First-principles data

rev-vdW-DF2 on r2SCAN+rVV10 geometries predicts that one NO molecule in P-doped amorphous SiO2 (PSG) with eight Si atoms for every P atom (simulation cell Si32P4O74) (bottleneck of one cell, ring = 9 Si + 1 P + 10 O, d(bottleneck center–nearest atom) = 2.04 Å in the unperturbed host, guest–host d_min = 2.55 Å for N···O) (remark: not checked against measurements; the glass is a bond-switching model; the search can miss sites where the gas takes an electron or reacts) has an activation energy for permeation, from the gas phase to the top of the easiest path through the glass of 0.72 eV and a diffusion barrier (highest point on the lowest-barrier path through the glass, relative to the lowest-energy site) of 0.96 eV.